First-principles data

SiO2 (space group C2/c) was studied in PBE0@PBE, where its theoretical VBM–CBM gap equals 8.29 eV. In the lab, SiO2 (phase not stated) shows a band gap of 9.0 eV (300 K).
Bi2Sb2Se3Te3 (space group Cm) was studied in PET-MAD-S 1.6+D3(BJ) (machine-learned potential) (remark: without LO-TO splitting), where its highest phonon wavenumber at q = 0 (without LO–TO splitting) equals 183 cm^-1.